Computed values

When Ni on the Cu site (Ni_Cu) (next to 6 Cu and 6 Ti) in TiCuAl₂ (space group #166) (site fraction 1/8) is calculated with GGA-PBEsol (remark: doubtful: the average over energy may be far from the value at the Fermi level itself, and can even change the other way), the average DOS within approximately ±0.4 eV of the Fermi level is 0.727 states/eV per atom.
We ran HSE on a neutral Rh vacancy (site 4 of 4) in Ir2Rh9Pt (space group P4/mmm) (48-atom cell) and found that its average DOS within approximately ±0.4 eV of the Fermi level is 0.883 states/eV per atom.
We ran r2SCAN+D3(BJ) on ScPdP (space group #157) and found that its average DOS within approximately ±0.4 eV of the Fermi level is 0.208 states/eV per atom.
When a neutral Ca vacancy defect (v_Ca) in SrCaAuSi₃ (space group #69) (supercell size: 24 atoms) is calculated with r2SCAN+SOC, the average DOS within approximately ±0.4 eV of the Fermi level is 0.275 states/eV per atom.